| Formula | Space group | System | Method | a-axis length [Å] | b [Å] | Unit cell dimension c [Å] | Density [g/cc] | ⟨d_NN⟩ [Å] | Average nearest-neighbor distance at the 2-coordinate In site [Å] |
|---|---|---|---|---|---|---|---|---|---|
| orthorhombic InAgOSe | Pmm2 | under 2 GPa pressure | PBE+D3(BJ) | 3.046 | 4.093 | 6.447 | 6.563 | 2.133 | 2.175 |